Computed values

At the GGA-PBEsol level, Fe3AlGe in Pm-3m, #221 shows a spin polarisation in the vicinity of the Fermi level of -61.45 % and a largest local spin magnetic moment μ_spin of 2.010 μ_B.
At the r²SCAN+rVV10 level, Ba2TiRuO6 in P4/mmm (remark: doubtful) shows a spin polarisation in the vicinity of the Fermi level of -82.69 % and a largest local spin magnetic moment μ_spin of 1.412 μ_B.
At the GGA-PBEsol level, Cs2AgCoF6 in Fm-3m, #225 shows a spin polarisation in the vicinity of the Fermi level of -71.36 % and a largest local spin magnetic moment μ_spin of 2.859 μ_B.
At the GGA-PBE level, SrCoSO in Cmcm, #63 (on the lattice of BaCoSO) shows a spin polarisation in the vicinity of the Fermi level of -95.13 % and a largest local spin magnetic moment μ_spin of 2.381 μ_B.